First-principles data

tetragonal (P42/nmc) ZrO₂ with uncompensated O vacancies on 1.56% of the O sites, lattice-matched to the (111) plane of the polar phase at +2% biaxial strain, in its own lowest-energy orientation, Zr₃₂O₆₃ supercell by r²SCAN+rVV10 → σin-plane, mean (+ tensile, − compressive) 4.4 GPa